Simulation summary

formula & symmetry & case & method & remark & result \\
\hline
Hg$_2$Se(100) & Cmcm & - & r2SCAN+D4 & - & surface energy per unit area 0.2 J m-2 \\
LiAlSi2N4 & Pc & - & r2SCAN & - & calculated band gap 5.2 eV \\
Bi$_8$Fe$_5$Cr$_3$O$_{24}$ & P1 & - & r2SCAN+U & - & ferromagnetic stabilization energy relative to the lowest competing magnetic order -104 meV per magnetic atom \\
HfTiB$_2$ & Pmc2$_1$ & - & r2SCAN & - & theoretical density 8.72 g/cm³; energy relative to the most stable decomposition products 28 meV/atom; atomisation energy per atom 6.68 eV/atom; density of states at the Fermi level 0.44 per eV per atom \\
ScZrN & P$\bar{6}$m2 & - & r2SCAN+rVV10 & - & V/N 16 Å^3/atom \\
LiPtGa & P6$_3$/mmc & - & r2SCAN & with spin-orbit coupling & energy relative to the most stable decomposition products 31 meV/atom \\
Ca$_2$MoO$_5$ & C2 & - & HSE06 & - & calculated band gap 4.5 eV \\
AlTiTaO$_6$ & Pc & - & at 0 K, r2SCAN & - & largest linear electro-optic coefficient at constant strain 5.38 pm/V; maximum clamped electro-optic figure of merit n³r 72.1 pm/V; largest clamped electro-optic figure of merit n³r/ε with ε along the field 1.53 pm/V \\
Sn3P4 & P-43m & temperature: 300 & Boltzmann equation in r2SCAN+rVV10 & - & average lattice thermal conductivity at 300 K (r2SCAN+rVV10) 16.3 W/(m·K); lowest directional κ$_L$ at 300 K (r2SCAN, phonon BTE) 16.32 W/(m·K); ratio of maximum to minimum directional lattice thermal conductivity at 300 K from the Boltzmann transport equation with the r2SCAN functional 1.00; mean relative phonon linewidth at 300 K (BTE, r2SCAN) 0.50 %; proportion of κ$_L$ due to wave-like phonon tunnelling at 300 K (Boltzmann equation, r2SCAN) 1.00 % \\
DyCu2Si2 & I4/mmm & - & isotropic Eliashberg theory in r2SCAN & - & superconducting critical temperature T$_c$ (isotropic Migdal–Eliashberg, r2SCAN) 0.0 K \\
Ca$_2$LaNdO$_4$ & Imma & - & r2SCAN & - & transparency bandwidth above the lowest plasmon energy 0.00 eV; photon-energy span of the hyperbolic band 0.00 eV; chroma in the L*a*b* color space 42; lightness index L* 67; a* -6; yellowness (b*) 42 \\
Ni$_2$InO$_4$(331) & Fd$\bar{3}$m & - & r2SCAN & - & surface energy per unit area 1.4 J m-2 \\